First-principles data

formula & system & theory & remark & result \\
\hline
bare Rh(111) surface & Cl atom (in ClSi; bonded to Si) of reacted SiCl2 (split into ClSi (on Rh) and Cl (on Rh)), coverage 1.01 × 10¹⁴ cm⁻² & r2SCAN ΔSCF on r2SCAN+rVV10 geometries & not checked against measurements; other products may be lower & Cl 2p3/2 BE shift (after adding the work function of the surface without adsorbates, reference: Cl attached to Si in SiCl$_2$ vapor) -2.01 eV; initial-state contribution to the Cl 2p3/2 core-level shift relative to Cl bonded to Si in gas-phase SiCl$_2$, with the work function of the adsorbate-free surface added 0.31 eV; Cl 2p3/2 core-level shift minus its initial-state part, both relative to Cl bonded to Si in gas-phase SiCl$_2$ and with the adsorbate-free surface work function added -2.32 eV \\
OH-terminated α-cristobalite SiO$_2$(101) bearing 4.9 single Si–OH groups per square nanometer & Cl atom (in C2H6ClSi; bonded to Si; accepting 2 H bonds from O) of the adsorbed product of the step O-H* + SiMe3Cl → O-SiMe2Cl* + CH4, coverage 0.61 × 10¹⁴ cm⁻² & r2SCAN ΔSCF on r2SCAN+rVV10 geometries & not checked against measurements; the product may have lower forms & Cl 2p3/2 XPS chemical shift from Cl bound to Si in gas-phase chlorotrimethylsilane (TMSCl) 0.57 eV; initial-state part of the Cl 2p3/2 shift (relative to Cl bonded to Si in gaseous SiMe3Cl) 1.27 eV; final-state (screening) part of the Cl 2p3/2 shift (relative to Cl bonded to Si in gaseous SiMe3Cl) -0.70 eV \\
Si(100)-(2×1), with one F on each dimer atom & Cl atom (bonded to Si of the surface) of reacted HfCl4 (split into Cl3FHf (with F from the slab, on F) and Cl (on Si)), coverage 0.85 per nm² & HSE06 ΔSCF on r2SCAN+rVV10 geometries & not checked against measurements; other products may be lower & Cl 2p3/2 binding energy minus that of Cl bonded to Hf in gaseous HfCl$_4$ -1.08 eV \\
a-HfO$_2$ (6.7 OH/nm²) & Cl atom (bonded to Zr; accepting 2 H bonds from O) of intact adsorbed ZrCl4, coverage 0.84 × 10¹⁴ cm⁻² & HSE06 ΔSCF on r2SCAN+rVV10 geometries & not checked against measurements; one small patch, and a learned potential made the glass; a bond of the surface opens & Cl 2p3/2 binding energy minus that of Cl bonded to Zr in gaseous ZrCl$_4$ -2.57 eV \\